First-principles data

Formula  Space group  Case  Functional  Remark  Mean initial-state Ti 2p binding energy shift of 2 atoms at 3.0 Å from the defect centre, relative to the pristine crystal [eV]  Initial-state Sr 3d BE shift vs. pristine bulk (one atom, 3.5 Å from defect center) [eV]
tetragonal SrTiO3  I4/mcm  Na on Sr's site next to interstitial H, charge 0  r²SCAN  such values missed their lab check, which had only other elements  -0.08  0.06